Calculated properties

crystal  symmetry  case  functional  remark  average electron effective mass [mₑ]
triclinic NbSe₂Cl₂  P-1  nanosheet, 1 layer thick  r²SCAN+D3(BJ)  -  1.39
orthorhombic Mg₂PbSe₂Te  Cmc2₁  -  GGA-PBEsol  doubtful  0.31